DFT results

With ωB97M-V/C-PCM//B3LYP-D4 with no outer waters, we obtain for the ligand exchange [VO(O2)(H2O)4]⁺ + H2O2 → [VO(H2O2)(O2)(H2O)3]⁺ + H2O in water (ligand, in any protonation state: peroxide) (remark: not checked against measurements, and ωB97M-V/SMD's mean absolute error on binding constants is 8.1 log units) a log10 of the equilibrium constant at 25 °C of -4.7.

Calculations on the substitution step from [Ta(C2O4)(OH)3(H2O)] + C2H2O4 to [TaO(C2HO4)(C2O4)(H2O)2] + H2O in water (ligand, in any protonation state: oxalate) with ωB97M-V/SMD//B3LYP-D4 with 12 explicit outer waters plus a DLPNO-CCSD(T) correction found without them (remark: not checked against measurements, and ωB97M-V/SMD's mean absolute error on binding constants is 1.8 log units) yield a log10 of the equilibrium constant at 25 °C of 8.4.

With DLPNO-CCSD(T)/CBS//B3LYP-D4 plus ωB97M-V/SMD solvation with no outer waters, we obtain for the formation of [TiO(C2H2O3)(OH)2]²⁻ and 2 H2O from [TiO(OH)4]²⁻ and C2H4O3 in aqueous solution (ligand, in any protonation state: glycolate) (remark: not checked against measurements, and ωB97M-V/SMD's mean absolute error on binding constants is 8.1 log units) a log10 of the equilibrium constant at 25 °C of 16.3.

With r²SCAN-D4/SMD//B3LYP-D4 with no outer waters, we obtain for the aqueous equilibrium [VO(OH)3] + HF ⇌ [VOF(OH)2] + H2O (remark: not checked against measurements, and ωB97M-V/SMD's mean absolute error on binding constants is 8.1 log units) a log10 of the equilibrium constant at 25 °C of 5.1.